Simulation summary

ThSc4Mg3 (P4/mmm) / r2SCAN / N(EF) including spin-orbit coupling: 1.02 per eV per atom
cubic La-Y-Au-Zn compound LaYAuZn (F-43m) / r2SCAN / N(EF) including spin-orbit coupling: 0.64 per eV per atom
cubic Ti-Cu-Au compound TiCu2Au (F-43m) / r2SCAN / N(EF) including spin-orbit coupling: 0.74 per eV per atom
tetragonal Ca-Au-Zn-Ga compound CaAu2ZnGa (I-4m2) / r2SCAN / N(EF) including spin-orbit coupling: 0.44 per eV per atom